Calculated properties

When AlYZn (P6_3/mmc) is calculated with r2SCAN meta-GGA, the unit-cell edge length a is 4.426 Å, the length of lattice vector c is 7.313 Å, the mass per unit volume is 4.853 g/cm³, the mean NN distance is 2.751 Å, the minimum first-shell coordination distance d_min of Al is 2.555 Å and the longest Al bond length in the first coordination shell is 2.555 Å.
We ran r2SCAN+SOC on Se2SnTa (P6_3/mmc) and found that its mean atomic volume is 24 Å^3/atom.
When TaSiC2 (P-4m2) is calculated with r2SCAN meta-GGA, the formation energy per atom is 0.1 eV/atom.
When Ca2CdO3 (P-3m1) (on the lattice of Ca2MgO3) is calculated with evGW0@r2SCAN, the calculated minimum vertical band gap is 5.269 eV.